With DFT (r2SCAN), we obtain for CuAuNb2S4 [P-3m1] a gap slope with pressure of -22.0 meV/GPa, a theoretical gap slope with log volume of 2.22 eV, a theoretical least direct gap slope with log volume of -0.01 eV and a hydrostatic bulk modulus of 101 GPa.

With DFT (r2SCAN), we obtain for O6WY2 [P42/mnm, tetragonal] a gap slope with pressure of 16.7 meV/GPa, a theoretical gap slope with log volume of -2.91 eV, a theoretical least direct gap slope with log volume of -2.91 eV and a hydrostatic bulk modulus of 174 GPa.

With r2SCAN+U, we obtain for FeO24P6Sn3 [R3, rhombohedral] a gap slope with pressure of -12.5 meV/GPa, a theoretical gap slope with log volume of 0.64 eV, a theoretical least direct gap slope with log volume of 1.02 eV, a log moment slope with log volume of 0.02 and a hydrostatic bulk modulus of 51.2 GPa.

Calculations on RbTi2(PO4)3 [R-3c] with DFT (r2SCAN) yield a gap slope with pressure of 49.1 meV/GPa, a theoretical gap slope with log volume of -6.07 eV, a theoretical least direct gap slope with log volume of -5.92 eV and a hydrostatic bulk modulus of 124 GPa. In the lab, RbTi2(PO4)3 (R-3c) shows a bulk modulus of 104 GPa (R-3c, single crystal, high-pressure single-crystal XRD).

With r2SCAN+U, we obtain for Ba2ScMoO6 [P42/mnm] a gap slope with pressure of -13.2 meV/GPa, a theoretical gap slope with log volume of 2.09 eV, a log moment slope with log volume of 0.30 and a hydrostatic bulk modulus of 158 GPa.

Calculations on O3-NiO2 with r2SCAN+U+rVV10 yield a gap slope with pressure of -87.6 meV/GPa, a theoretical gap slope with log volume of 2.98 eV, a theoretical least direct gap slope with log volume of 2.14 eV and a hydrostatic bulk modulus of 34.0 GPa.

Calculations on Ca2CoCuN2 [Pmmm, orthorhombic] with DFT (r2SCAN) yield a gap slope with pressure of -8.5 meV/GPa, a theoretical gap slope with log volume of 0.85 eV, a theoretical least direct gap slope with log volume of 1.84 eV, a log moment slope with log volume of 0.66 and a hydrostatic bulk modulus of 101 GPa.

Calculations on Se2Te4W3 [P-6m2, hexagonal] with r2SCAN+rVV10 yield a gap slope with pressure of 42.9 meV/GPa, a theoretical gap slope with log volume of -1.37 eV, a theoretical least direct gap slope with log volume of -1.37 eV and a hydrostatic bulk modulus of 32.0 GPa.

With DFT (r2SCAN), we obtain for La3CoAlS7 [P63] a gap slope with pressure of -44.8 meV/GPa, a theoretical gap slope with log volume of 2.59 eV, a theoretical least direct gap slope with log volume of 2.43 eV, a log moment slope with log volume of 0.10 and a hydrostatic bulk modulus of 57.7 GPa.

Calculations on Pb3(SeO3)2Cl2 [C2/c] with DFT (r2SCAN) yield a gap slope with pressure of -98.0 meV/GPa, a theoretical gap slope with log volume of 2.67 eV, a theoretical least direct gap slope with log volume of 2.67 eV and a hydrostatic bulk modulus of 27.3 GPa.

With r2SCAN+rVV10, we obtain for olivine-type Ca2Se4Si a gap slope with pressure of 12.7 meV/GPa, a theoretical gap slope with log volume of -0.49 eV, a theoretical least direct gap slope with log volume of -0.46 eV and a hydrostatic bulk modulus of 38.9 GPa.

Calculations on AgBaScSe3 [P21/m, monoclinic] with r2SCAN+rVV10 yield a gap slope with pressure of -21.5 meV/GPa, a theoretical gap slope with log volume of 1.03 eV, a theoretical least direct gap slope with log volume of 0.50 eV and a hydrostatic bulk modulus of 48.1 GPa.